Calculated properties

Pd2MgCaSi2 (No. 164), Zn-for-Pd substitution (ZnPd), 1/18 substitution by r²SCAN -> lattice constant a 4.250 Å, lattice constant c 6.968 Å, mean distance from the doped site to its 7 nearest neighbours 2.709 Å, change in volume per atom -0.032 %